First-principles data

rutile germanium oxide (#136), point defect Ir_Ge, ground-state structure at each charge state q by r²SCAN (remark: not checked against measurements) → relaxation volume for q = -1, EF at the VBM 7.0 Å3, defect relaxation volume in charge state -1 at EF = E_CBM -1.3 Å3, linear strain dependence of the formation energy under in-plane biaxial tension on (001), defect charge -1, Fermi level pinned at the valence band edge -84 meV/%, ∂E_form/∂ε for [100] uniaxial loading with free lateral relaxation, tensile strain positive, charge -1, Fermi energy at the VBM -22 meV/%
gas-phase reaction SiF(CH3)3 + HF → SiF2(CH3)2 + CH4 by ωB97M-V//ωB97X-D3(BJ) (remark: this method missed its lab check on activation energies) → H(TS) − H(separated reactants) at 298 K on the singlet (S = 0) surface 118.2 kJ mol⁻¹
zinc-blende aluminum arsenide, point defect Ti_Al, ground-state structure at each charge state q by r²SCAN (remark: not checked against measurements) → lowest eigenvalue of the elastic dipole tensor in charge state 0 (positive for lattice expansion) 2.1 eV, median of the three elastic dipole tensor eigenvalues for the defect with charge 0 (positive when the crystal tends to expand) 2.1 eV, elastic dipole tensor, max. principal value (q = 0, > 0 for expansion) 3.6 eV
Cl-treated α-Al2O3(0001) with 5.1 terminal Cl and 5.1 μ-OH per nm², reaction O-H* + AlMe2(OiPr) → O-AlMe(OiPr)* + CH4 (first ligand exchange), periodic surface cell, 1.37 nm² by transition-state theory on ωB97M-V//r2SCAN+rVV10 (remark: r2SCAN+rVV10 missed its lab check on barriers) → log10 k_ads→TS (k in s⁻¹) at 100 °C -4.0, log10 k_ads→TS (k in s⁻¹) at 200 °C -0.7, log10 k_ads→TS (k in s⁻¹) at 300 °C 1.4, log10 k_ads→TS (k in s⁻¹) at 400 °C 2.9
hexagonal lanthanum(III) oxide (#164), Sr_La-H_i associate, ground-state structure at each charge state q by HSE06 (remark: the pair may not be bound; not checked against measurements) → algebraically smallest eigenvalue of Pij, the elastic dipole tensor, in the -2 charge state with EF at the valence-band edge (positive if the crystal expands) 3.0 eV, second-largest principal value of the elastic dipole tensor Pij at q = -2 with the Fermi level at the valence band edge (positive sign for expansion) 9.4 eV, P_max(q = -2, EF = E_VBM), largest eigenvalue of the elastic dipole tensor (positive = expansion) 9.9 eV
scandium trialuminide (#221), ordered fcc (L1_2), tensile axis ∥ [211], σij = 0 except for the axial component by PBEsol → true stress σ at a tensile strain of 1% 1.79 GPa, true stress σ at a tensile strain of 2.5% 4.22 GPa, true stress σ at a tensile strain of 5% 7.49 GPa, true stress σ at a tensile strain of 7.5% 9.76 GPa, true stress σ at a tensile strain of 10% 11.0 GPa, true stress σ at a tensile strain of 12.5% 11.9 GPa
trinickel silicide (#221), point defect Ti_Si, chemical potentials bounded by the elemental phases or spontaneous vacancy formation, competing compounds not considered by RPBE on r2SCAN geometries (remark: not checked against measurements) → dissolution energy of Ti from bulk Ti (Ni-rich) -1.61 eV, dissolution energy of Ti from bulk Ti (Si-rich) 0.09 eV
B-doped anatase TiO2 (3 B substituting for Ti and 1 interstitial B per 12 formula units), lowest-energy configuration found, zero stress, space group P1, axes of the ideal anatase cell with a ≤ b by PBEsol on r2SCAN+rVV10 geometries (remark: this method missed its lab check) → clamped-ion permittivity ε∞,a 5.40, high-frequency dielectric constant along b 5.23, ε∞ (E ∥ c) 4.94
ordered PbZr0.5Ti0.5O3 (#160), point defect Mn_Pb, lattice site of multiplicity 3 and Wyckoff letter a, bonded to 9 O, bond lengths averaging 2.77 Å by r²SCAN (remark: this charge state isn't settled) → shortest Mn–O separation, defect charge +4 1.56 Å, off-centre displacement of the Mn atom at charge +4 1.04 Å, shortest Mn–O separation, defect charge +1 1.88 Å, off-centre displacement of the Mn atom at charge +1 1.37 Å, shortest Mn–O separation, defect charge 0 2.10 Å, off-centre displacement of the Mn atom at charge 0 0.89 Å
the gas-phase silylation Mo(CH2CHCH2)4 + SiH4 → Mo(CH2CHCH2)3(SiH3) + CH3CHCH2 by transition-state theory with Eckart tunneling on PW6B95-D3(BJ)//ωB97X-D3(BJ) (remark: not checked against measurements; part of the path wasn't followed, so the barrier may be higher) → log10 rate constant (cm3 molecule-1 s-1, 100 °C, high-P limit) -27.2, log10 rate constant (cm3 molecule-1 s-1, 200 °C, high-P limit) -24.1, log10 rate constant (cm3 molecule-1 s-1, 300 °C, high-P limit) -22.1, log10 rate constant (cm3 molecule-1 s-1, 400 °C, high-P limit) -20.6
bare (010) surface of NiSi (space group Pnma, b < a and b < c), C atom (bonded to 2 H and 2 C; one of 2 alike) of intact adsorbed BuSH, adsorption density 0.89 nm⁻² by PBEsol ΔSCF on r2SCAN+rVV10 geometries (remark: its lab check passed, but had no case like this; the thin slab distorts; the surface is metastable, as it has a lower form; at best metastable, as a reacted form is lower; the hole is probably overscreened in this small cell) → C 1s binding energy (referenced to the Fermi level, calibrated to one measured line) 285.05 eV
SiO2 on the {0001} faces of 4H-SiC, Si vacancy with added 2 H (charge -2; 3.4 Å into the 4H-SiC from the interface at the Si face (0001) of 4H-SiC; nearest its centre are H at 0.8 Å, H at 0.8 Å and C at 1.9 Å) in a stack by PBEsol on HSE06 geometries (remark: atoms' shifts narrowly missed their lab check; one small model of the interface) → mean defect-induced chemical shift of the carbon 1s binding energy (initial state, 2 atoms at 1.9 Å from the defect centre) -1.23 eV, C 1s ΔBE due to the defect (initial state, single atom, r = 2.2 Å from the defect centre) -2.23 eV, C 1s ΔBE due to the defect (initial state, single atom, r = 2.4 Å from the defect centre) -2.47 eV, initial-state ΔBE(Si 2p) due to the defect (single atom, lower ΔBE of 2 site types 2.9 Å from defect center) -0.86 eV, defect-induced initial-state Si 2p binding-energy shift averaged over 3 atoms 2.9 Å from the defect center (higher-valued of 2 site types at that distance) -0.79 eV, C 1s ΔBE due to the defect (initial state, single atom, r = 3.0 Å from the defect centre) -0.73 eV
HfZrO4 (Pc), F on O's site next to Y on Hf's site, polar orthorhombic phase, Hf and Zr in alternate (001) planes, charge +1, spin 1/2, on the O site with 2 Hf and 1 Zr at a mean 2.11 Å, about C1 symmetry, nucleus: O with 2 Zr at 2.09 to 2.16 Å and 1 Hf at 2.16 Å, 2.73 Å from the atom with the most spin by HSE06 (remark: a lower, rearranged state exists) → integrated p spin density inside the atomic PAW sphere 0.033 electrons
dissociation of MoF5* into MoF4* and F* on the Si-terminated (112) surface of tetragonal MoSi2 precovered with 14.5 F atoms/nm², cell cross-section 1.24 nm^2 by optB88-vdW//rev-vdW-DF2 (remark: the same calculation in rev-vdW-DF2 missed its lab check on clean surfaces' barriers; the layer has a lower arrangement that the search missed; the surface itself rearranges; counts from the reactant's rearranged layer; the top may be too high, as its layer is in a higher form than the reactant's; may include a further rebuilding of the surface) → transition-state level on the energy profile, with the gas-phase reactant as zero 0.62 eV
zinc-blende gallium antimonide, point defect Br_Sb by r2SCAN+rVV10 → Bader charge of the Br atom in charge state +2 -0.58 e, Bader charge of the Br atom in charge state +1 -0.57 e, Bader charge of the Br atom in charge state 0 -0.57 e
4H-silicon carbide, C_Si-Mg_Si associate, ground-state structure at each charge state q by r²SCAN (remark: not checked against measurements) → relaxation volume for q = -1, EF at the VBM -2.3 Å3, defect relaxation volume in charge state -1 at EF = E_CBM -2.7 Å3, linear strain dependence of the formation energy under in-plane biaxial tension on (001), defect charge -1, Fermi level pinned at the valence band edge 83 meV/%, dE_f/dε for uniaxial stress ∥ [100] (ε > 0 in tension, q = -1, EF = E_VBM, min. over orientations) 12 meV/%, formation energy change per unit tensile strain under [100] uniaxial stress, highest value over orientations, q = -1, EF at the valence band maximum 61 meV/%
amorphous SiO2 surface with 4.1 OH groups per nm², band of the rock of CH3 bonded to O (2 modes per cell) at the reacting site after the step O-H* + SiMe3(OMe) → O-SiMe2(OMe)* + CH4, supercell cross-section 1.5 nm² by r2SCAN+rVV10 (remark: not checked against measurements; one small patch, and a learned potential made the glass; the product may have lower forms) → infrared intensity per cell for polarization perpendicular to the surface 0.6 km/mol
tantalum metal (#136), He bound to a monovacancy, the lowest of the inequivalent Ta sites, vacancies in equilibrium, under 1 bar of He, if no compound forms by r²SCAN (remark: not checked against measurements) → log10 of the helium solubility (atoms per host atom) at 100 °C -72.6, log10 of the helium solubility (atoms per host atom) at 400 °C -43.1, log10 of the helium solubility (atoms per host atom) at 800 °C -29.3
Ti(N(CH3)2)2Cl2 adsorbed on Si/Ti-terminated Ti5Si3(0001) by r2SCAN+rVV10//rev-vdW-DF2 (remark: the same calculation in rev-vdW-DF2 missed its lab check; run without spin, with rev-vdW-DF2's change with spin added) → adsorption energy ΔE_ads (exothermic negative) -3.68 eV, formation energy (reference states: Ti(s), CH4(g), NH3(g), HCl(g), H2(g)) -3.36 eV
monoclinic ZrO2 (P21/c), C on O's site next to Ti on Zr's site, charge +1, spin 1/2, on the O site with 3 Zr at a mean 2.09 Å, about C1 symmetry, nucleus: Zr with 6 O at 2.04 to 2.28 Å and 1 C at 2.39 Å, 2.39 Å from the atom with the most spin by HSE06 (remark: this charge is never the stable one) → site spin magnetisation (Voronoi-cell integration) 0.015 electrons, local s-channel spin population (PAW-sphere projection) 0.002 electrons, integrated p spin density inside the atomic PAW sphere 0.001 electrons, Nd↑ − Nd↓ in the atom's PAW sphere 0.005 electrons, f-orbital spin population in the atom's PAW sphere 0.001 electrons
uncovered (100) face of Si0.5Ge0.5, reconstructed into asymmetric dimers with primitive (2×2) periodicity, C atom (in C2H5; bonded to 3 H and C) of reacted GaEt3 (split into C4H10Ga (on Ge) and C2H5 (on Si)), adsorption density 0.82 nm⁻² by HSE06 ΔSCF on r2SCAN+rVV10 geometries (remark: its lab check passed, but had no case like this; one random arrangement of the alloy; other products may be lower) → C 1s core ionization energy (relative to the vacuum level of the surface with no adsorbate, calibrated using one experimental peak) 289.37 eV
monoclinic hafnium dioxide (#14), C_O-La_Hf associate, O site in a shell of 4 Hf, mean radius 2.20 Å, charge states -1 and -2 with net moments of 0 μB and 1 μB respectively, the -1 state being metastable by r²SCAN (remark: a lower electronic state was found; such values missed their lab check) → PL band width W(0 K) for electron capture by the -1 state 0.45 eV
amorphous In-Zn-O with In:Zn = 1:3, Zn atom (bonded to 4 O; 3.07 Å from the defect) at an O vacancy holding one H (charge -1; as H on metal; the missing O was bonded to 1 In and 3 Zn; nearest metals Zn at 1.5 Å, Zn at 1.9 Å, In at 2.2 Å, Zn at 2.7 Å and Zn at 2.9 Å) by r²SCAN (remark: not checked against measurements; a learned potential made the glass; it may ionize in a larger cell; metals trap two of the electrons, and in HSE06 such forms are almost never as stable as charge +1; without the cell's charged background, about 0.2 eV higher per unit of positive charge; with the core hole its sign may differ) → Zn 1s binding energy shift in the initial-state approximation, relative to the Zn mean in the pristine film -0.07 eV, initial-state Zn 1s core-level binding energy shift relative to the same atom in the defect-free structure 0.01 eV
gas-phase reaction GeCl4 + CH3SH → GeCl3SCH3 + HCl by ωB97X-D3(BJ) → Ge–Cl bond distance (reacting bond, first reactant) 2.11 Å, first-reactant Mayer bond order for the Ge–Cl bond that undergoes reaction 1.12, Ge partial charge in the first reactant (Hirshfeld scheme) 0.42 e, length of the hydrogen–sulfur bond that reacts in the second reactant 1.34 Å, Mayer bond order in reactant 2 of the H–S bond involved in the reaction 0.98
interstitial Ge in organosilicate glass (SiCOH), CH3/Si = 1/3, charge state 0, averaged over cells by PBEsol on r2SCAN geometries (remark: not checked against measurements; the glass is a bond-switching model) → barrier to diffuse 10 Å from its lowest-energy site 2.49 eV
amorphous In-Ga-Zn oxide (In:Ga:Zn = 10:1:1), H atom (neighbours Ga at 1.66 Å (which has 4 O), In at 2.10 Å (5 O); nearest O at 2.65 and 2.70 Å) at an O vacancy holding two H (charge +2; as one H on metal and a hydroxyl; the missing O was bonded to 3 In and 1 Ga; nearest metals Ga at 1.8 Å, In at 2.2 Å, In at 2.5 Å, In at 2.8 Å and In at 3.6 Å) by r²SCAN (remark: such values missed their lab check, which had only other elements; a learned potential made the glass; includes a lasting rearrangement of the glass) → ²H C_Q 0.065 MHz, ηQ 0.12
bond scission of adsorbed BHCl that gives BCl* and H* on rhodium (100) by optB88-vdW//rev-vdW-DF2 (remark: the same calculation in rev-vdW-DF2 missed its lab check; the saddle is mainly another motion than the bond's breaking) → forward activation barrier from the adsorbed reactant 0.19 eV
amorphous Ga-Zn-O with Ga:Zn = 2:1, Zn atom (bonded to 3 O and 2 H; to 4 O without the defect; 1.73 Å from the defect) at an O vacancy holding two H (charge 0; as two H on metals; the missing O was bonded to 2 Ga and 1 Zn; nearest metals Ga at 1.7 Å, Zn at 1.8 Å, Ga at 2.1 Å, Ga at 3.0 Å and Ga at 3.3 Å) by r²SCAN (remark: such values missed their lab check; a learned potential made the glass) → zinc-67 quadrupolar coupling C_Q 20.0 MHz, ηQ 0.71
bare Ir(111) surface, band of the umbrella of CH3 bonded to Ir (one mode per cell) at the reacting site after the step GaMe3 → GaMe2* + Me*, supercell cross-section 1.0 nm² by r2SCAN+rVV10 (remark: such values missed their lab check in r2SCAN+rVV10; the product may have lower forms) → harm. freq. 1199 cm⁻¹, harmonic wavenumber with deuterium substituted for hydrogen 911 cm⁻¹
α-germanium, Bi_Ge-V_Ge associate, at the measured lattice, charge -2, spin 1/2, about Cs symmetry, nucleus: Ge with 4 Ge at 2.45 to 2.48 Å, 4.26 Å from the atom with the most spin, mean of 2 alike by HSE06 (remark: probably depends on the cell's size; sensitive to the k-mesh) → site spin magnetisation (Voronoi-cell integration) 0.032 electrons, local s-channel spin population (PAW-sphere projection) 0.002 electrons, integrated p spin density inside the atomic PAW sphere 0.018 electrons, Nd↑ − Nd↓ in the atom's PAW sphere 0.001 electrons
amorphous Ga-Zn oxide (Ga:Zn = 1:2), O atom (bonded to 2 Ga and 2 Zn at 1.85 to 2.25 Å), defect-free, quenched sample 6 by LAK on r2SCAN geometries (remark: such values missed their lab check; a learned potential made the glass) → ¹⁷O quadrupolar coupling constant C_Q -2.44 MHz
reconstructed β-Si3N4(0001) without any termination, one impact of a neutral 15 eV Ar atom, incident along the normal, aimed at a point 0.1 Å from the highest Si atom, on a line that passes 0.10 Å from Si 0.6 Å below the top and 1.66 Å from N at the top, slab at 0 K, at the moment of the greatest force on the projectile by r²SCAN (remark: not checked against measurements; one trajectory, not a mean) → potential energy change ΔE_pot from the resting slab and far-off projectile 9.14 eV